Computed values

Task: estimate the HSE result for MgLa3S (No. 47).
Answer: computed band-gap energy 0.00 eV